substrate-free HfO$_{2}$ film 6 cation layers thick, cut parallel to the ($\bar{1}$11) plane of the monoclinic P21/c crystal, bare, doped with 1 La for Hf and 1 F for O per 44 Å² cell, dopants in the second cation layer by LDA on r2SCAN+rVV10 geometries (remark: the same calculation in r2SCAN+rVV10 missed its lab check) => dopant segregation energy (mid-film reference, negative when segregation is favored) -0.067 eV per La